Calculated properties

* P_S in free-standing monolayer 2H-WS$_2$ under 2% biaxial compressive strain: dielectric-dependent range-separated hybrid r²SCAN q at E$_F$ = E$_{VBM}$ + E$_g$/2 -1 e, highest thermodynamically stable charge state 0.00 e, most negative thermodynamically stable charge -1 e
* Fe_Hf in free-standing monolayer 1T-HfSe$_2$: HSE06 hybrid DFT q at E$_F$ = E$_{VBM}$ + E$_g$/2 -1 e, highest thermodynamically stable charge state 0.00 e, most negative thermodynamically stable charge -2 e
* 3R-MoS2 (R3m), interstitial C, with the pure elements as reservoirs: r²SCAN+rVV10 with HSE06 band edges (remark: a lower state may be missing; not checked against measurements) lowest-formation-energy charge state at midgap -1 e
* a vacancy of B beside O on N's site in free-standing monolayer h-BN: rev-vdW-DF2 q at E$_F$ = E$_{VBM}$ + E$_g$/2 -1 e
* Ni substituting for P in free-standing puckered monolayer black phosphorus: r²SCAN+rVV10 q at E$_F$ = E$_{VBM}$ + E$_g$/2 0.00 e
* an adatom of In on free-standing monolayer GaSe: HSE06 hybrid DFT q at E$_F$ = E$_{VBM}$ + E$_g$/2 1 e, highest thermodynamically stable charge state 1 e, most negative thermodynamically stable charge -1 e
* Os_Pt in free-standing monolayer 1T-PtS$_2$: r²SCAN+rVV10 q at E$_F$ = E$_{VBM}$ + E$_g$/2 0.00 e
* Zr_Mo–H_ad complex in free-standing monolayer 2H-MoSe$_2$: dielectric-dependent range-separated hybrid r²SCAN (remark: a charge is only barely stable) q at E$_F$ = E$_{VBM}$ + E$_g$/2 -1 e, highest thermodynamically stable charge state 1 e, most negative thermodynamically stable charge -1 e
* trigonal YOF, phosphorus at the fluorine position, chemical potentials referenced to the elemental phases: HSE06 hybrid DFT (remark: not checked against measurements) lowest-formation-energy charge state at midgap 4 e, defect formation energy of the +4 charge state for E$_F$ at the valence band edge -4.44 eV
* an adatom of Al on free-standing monolayer GeS (puckered): HSE06 hybrid DFT q at E$_F$ = E$_{VBM}$ + E$_g$/2 1 e, highest thermodynamically stable charge state 1 e, most negative thermodynamically stable charge -1 e
* Re on Sn's site in free-standing monolayer 1T-SnS2: r²SCAN+rVV10 q at E$_F$ = E$_{VBM}$ + E$_g$/2 0.00 e
* free-standing 2H-MoTe$_2$ monolayer with Ag at the Mo site: dielectric-dependent range-separated hybrid r²SCAN q at E$_F$ = E$_{VBM}$ + E$_g$/2 0.00 e, highest thermodynamically stable charge state 1 e, most negative thermodynamically stable charge -1 e
* Pb_Sn in free-standing monolayer 1T-SnSe$_2$: r²SCAN+rVV10 q at E$_F$ = E$_{VBM}$ + E$_g$/2 0.00 e
* C on an inner site of N in free-standing monolayer WSi2N4: HSE06 hybrid DFT q at E$_F$ = E$_{VBM}$ + E$_g$/2 -1 e, highest thermodynamically stable charge state 0.00 e, most negative thermodynamically stable charge -1 e